| Crystal | Symmetry | System | Theory | Result |
|---|---|---|---|---|
| SnSi6C | Pm | -0.75% biaxial strain in the (100) plane | HSE06 hybrid DFT | computed VBM–CBM gap 0.00 eV |
| Zr₄TiZn | P4/mmm | - | PET-OMat-S (machine-learned potential) | Voigt–Reuss–Hill shear modulus 30.99 GPa; modulus of elasticity (Hill average) 83.30 GPa; C11 124.2 GPa; C12 59.79 GPa; C13 80.32 GPa; C33 111.7 GPa |
| MoAlC | P4/nmm | - | TM | formation energy per atom 0.09 eV/atom |
| Ni₂Cu₂Sn | I4mm | - | MACE-MPA-0 (machine-learned potential) | C11 130.5 GPa; C12 139.7 GPa; C13 108.5 GPa; C33 206.9 GPa; C44 60.29 GPa |